Computed values

| Compound | System | Method | Remark | ΔE<sub>ads</sub> relative to the clean surface (positive = weaker adsorption) [eV] |
|---|---|---|---|---|
| atomic N adsorbed on Ru(0001) precovered with 0.6 cymene per nm² | 1.59 nm² cell, cymene: p-cymene | r2SCAN+rVV10//rev-vdW-DF2 | the same calculation in rev-vdW-DF2 missed its lab check on clean surfaces; the clean surface's cell may differ in width | -0.04 |
| HCHO on Ir(111) in the presence of preadsorbed EtCp (1.9 ligands/nm²) | slab cell with a surface area of 1.61 nm² | r2SCAN+rVV10//rev-vdW-DF2 | the same calculation in rev-vdW-DF2 missed its lab check on clean surfaces; an adsorbed state may be short-lived; the clean surface's cell may differ in width | 0.07 |
| SiH<sub>3</sub>Cl/C54-TiSi<sub>2</sub>(111) (Si termination, F precoverage 15.4 nm⁻²) | slab cell with a surface area of 1.36 nm² | r2SCAN+rVV10//rev-vdW-DF2 | the same calculation in rev-vdW-DF2 missed its lab check on clean surfaces; the surface itself rearranges; the layer rearranges into a lower form than its reference; a pose with a barely broken bond is lower; an adsorbed state may be short-lived; the layer has a lower arrangement that the search missed; may include a further rebuilding of the surface | 0.01 |
| SiH<sub>3</sub>CH<sub>3</sub> on Si-terminated Mo<sub>3</sub>Si(110) with 5.9 I atoms per nm² preadsorbed | slab cell with a surface area of 1.35 nm² | optB88-vdW//rev-vdW-DF2 | the same calculation in rev-vdW-DF2 missed its lab check on clean surfaces; it binds differently on the clean surface | 1.00 |
| H2O adsorbed on Rh(111) precovered with 1.9 (EtCp) per nm² | 1.57 nm² cell | rev-vdW-DF2 | this method missed its lab check on clean surfaces; the clean surface's cell may differ in width; it binds differently on the clean surface | 0.06 |
| Al(CH3CH(CH2)CH3)3 adsorbed on Al/Ni-terminated NiAl(110) precovered with 1.8 dmap per nm² | 1.64 nm² cell, dmap: 1-dimethylamino-2-propoxide | rev-vdW-DF2 | this method missed its lab check on clean surfaces; an adsorbed state may be short-lived; the clean surface was searched harder than the layer; it binds differently on the clean surface | 0.57 |
| TiCl<sub>4</sub> on Al-terminated Al<sub>3</sub>Ti(110) with 17.1 H atoms per nm² preadsorbed | slab cell with a surface area of 1.4 nm² | optB88-vdW//rev-vdW-DF2 | the same calculation in rev-vdW-DF2 missed its lab check on clean surfaces; an adsorbed state may be short-lived; the search may have missed a lower arrangement of the layer; it binds differently on the clean surface | 0.93 |
| Co(iPr-dad)2 adsorbed on Co/Si-terminated CoSi(100) precovered with 15.4 Si per nm² | 1.56 nm² cell, iPr-dad: 1,4-diisopropyl-1,4-diazabutadiene | r2SCAN+rVV10//rev-vdW-DF2 | the same calculation in rev-vdW-DF2 missed its lab check on clean surfaces; the surface itself rearranges; an adsorbed state may be short-lived; the energy of spin polarization is rev-vdW-DF2's; the layer is metastable; the slab's lower magnetic state isn't used; it binds differently on the clean surface | 0.27 |
| SiH3SiHSiH3 adsorbed on Si-terminated CoSi2(111) precovered with 1.3 iPr-amd per nm² | 1.49 nm² cell, iPr-amd: N,N'-diisopropylacetamidinate | RPBE//rev-vdW-DF2 | the same calculation in rev-vdW-DF2 missed its lab check on clean surfaces; an adsorbed state may be short-lived; a bond is so stretched that an adsorbate may be little more than its pieces; the clean surface was searched harder than the layer; the clean surface's cell may differ in width | 1.63 |
| CH<sub>3</sub>CH<sub>2</sub>OH on acac-precovered Mo(110) (2.3 acac/nm²) | 1.75 nm² cell, acac: acetylacetonate | rev-vdW-DF2 | this method missed its lab check on clean surfaces; the layer has a lower arrangement that the search missed; the clean surface's cell may differ in width | 0.00 |
| SiHI3 adsorbed on Ni-terminated δ-Ni2Si(100) (axes b < a < c) precovered with 2.9 PF3 per nm² | 1.05 nm² cell | RPBE//rev-vdW-DF2 | the same calculation in rev-vdW-DF2 missed its lab check on clean surfaces; the layer rearranges into a higher form than its reference, and a lower one may exist; an adsorbate has partly split; an adsorbed state may be short-lived; it may split as it lands | 0.86 |
| Al(N(CH3)2)3 adsorbed on Al-terminated RuAl(100) precovered with 1.9 dmbd per nm² | 1.61 nm² cell, dmbd: 2,3-dimethylbutadiene | RPBE//rev-vdW-DF2 | the same calculation in rev-vdW-DF2 missed its lab check on clean surfaces; it binds differently on the clean surface | 1.57 |
| Ni(CH2CHCH2)Cp adsorbed on Ni/Si-terminated NiSi(111) precovered with 2.6 Si per nm² | 1.16 nm² cell | optB88-vdW//rev-vdW-DF2 | the same calculation in rev-vdW-DF2 missed its lab check on clean surfaces; it binds differently on the clean surface | 0.08 |
| Si2H6 adsorbed on Si-terminated IrSi(011) (axes b < a < c) precovered with 4.4 PF3 per nm² | 1.57 nm² cell | optB88-vdW//rev-vdW-DF2 | the same calculation in rev-vdW-DF2 missed its lab check on clean surfaces; an adsorbed state may be short-lived; it may split as it lands; it binds differently on the clean surface | -0.01 |
| SiH3Cl adsorbed on Si-terminated MnP-type RhSi(011) (axes b < a < c) precovered with 4.4 CH2CHCH2 per nm² | slab cell with a surface area of 1.58 nm² | optB88-vdW//rev-vdW-DF2 | the same calculation in rev-vdW-DF2 missed its lab check on clean surfaces; an adsorbed state may be short-lived; it binds differently on the clean surface | 0.12 |
| SiHI<sub>2</sub> on Si-terminated NbSi<sub>2</sub>(10-12) with 9.1 Cl atoms per nm² preadsorbed | slab cell with a surface area of 1.53 nm² | optB88-vdW//rev-vdW-DF2 | the same calculation in rev-vdW-DF2 missed its lab check on clean surfaces; the surface itself rearranges; the layer rearranges into a higher form than its reference, and a lower one may exist; an adsorbed state may be short-lived; the layer has a lower arrangement that the search missed; the search may have missed a lower arrangement of the layer; may include a further rebuilding of the surface | 0.93 |
| WOF<sub>4</sub>* on CH<sub>3</sub>-precovered Si-terminated t-WSi<sub>2</sub>(112) (4.8 CH<sub>3</sub> per nm²) | slab cell with a surface area of 1.24 nm² | r2SCAN+rVV10//rev-vdW-DF2 | the same calculation in rev-vdW-DF2 missed its lab check on clean surfaces; it binds differently on the clean surface | 0.23 |
| H<sub>2</sub>/PtSi(011) (b < a < c setting, Si-terminated) with 5.1 H/nm² preadsorbed | slab cell with a surface area of 1.58 nm² | RPBE//rev-vdW-DF2 | the same calculation in rev-vdW-DF2 missed its lab check on clean surfaces; an adsorbed state may be short-lived | 0.01 |
| Al(C<sub>2</sub>H<sub>5</sub>)<sub>3</sub> on Al-terminated Al<sub>3</sub>Ta(110) with 15.1 F atoms per nm² preadsorbed | slab cell with a surface area of 1.4 nm² | RPBE//rev-vdW-DF2 | the same calculation in rev-vdW-DF2 missed its lab check on clean surfaces; the surface itself rearranges; an adsorbed state may be short-lived; it may split as it lands; the layer has a lower arrangement that the search missed; the search may have missed a lower arrangement of the layer; may include a further rebuilding of the surface; it binds differently on the clean surface | -0.01 |
| AlH(CH3) adsorbed on Al/Ir-terminated IrAl(110) precovered with 3.9 Al per nm² | 1.02 nm² cell | optB88-vdW//rev-vdW-DF2 | the same calculation in rev-vdW-DF2 missed its lab check on clean surfaces; an adsorbed state may be short-lived; a bond is so stretched that an adsorbate may be little more than its pieces; the clean surface was searched harder than the layer | 1.02 |